First-principles data

A C atom (bonded to 2 F and C) of intact adsorbed hexafluorobutadiene on bare monoclinic HfO2(001) (coverage 0.95 per nm²) was studied in PBEsol ΔSCF on r²SCAN+rVV10 geometries (remark: its lab check passed, but had no case like this; the surface is metastable, as it has a lower form; at best metastable, as a reacted form is lower; a bond of the surface opens), where its C 1s core ionization energy (relative to the vacuum level of the surface with no adsorbate, calibrated using one experimental peak) equals 295.23 eV.

Within PBEsol ΔSCF on r²SCAN+rVV10 geometries, a C atom (in C6H16NSi; bonded to 3 H and C; one of 4 alike) of reacted SiH3(NiPr2) (split into C6H16NSi (on O) and H (on Zn)) on hydroxyl-terminated wurtzite ZnO(0001) with bridging OH at a surface density of 5.6 nm⁻² (0.92 nm⁻² coverage) (remark: its lab check passed, but had no case like this; the slab has an unscreened polarization field; the slab's own field lowers the top's lines by roughly 0.2 eV against the substrate's; other products may be lower) is found to have a C 1s core ionization energy (relative to the vacuum level of the surface with no adsorbate, calibrated using one experimental peak) of 288.45 eV.

Within r²SCAN ΔSCF on r²SCAN+rVV10 geometries, a C atom (in CH3AlCl; bonded to 3 H and Al) of the adsorbed product of the step O-H* + AlMe2Cl → O-AlMeCl* + CH4 on amorphous Ta2O5 with a surface OH density of 4.7 nm⁻² (0.79 nm⁻² coverage) (remark: its lab check passed, but had no case like this; one small patch, and a learned potential made the glass; the surface is metastable, as it has a lower form; the product may have lower forms) is found to have a C 1s core ionization energy (relative to the vacuum level of the surface with no adsorbate, calibrated using one experimental peak) of 287.56 eV.

Within RPBE ΔSCF on r²SCAN+rVV10 geometries, a C atom (in CH3; bonded to 3 H, and to Ti of the surface; one of 2 alike) of the adsorbed product of the step AlMe2* → AlMe* + Me* (earlier: AlMe3 monomer dissociates at its bond to Me) on bare TiN(100) (coverage 0.86 per nm²) (remark: its lab check passed, but had no case like this; the program warned about the relaxation's electronic state; the product may have lower forms) is found to have a C 1s binding energy (referenced to the Fermi level, calibrated to one measured line) of 282.87 eV.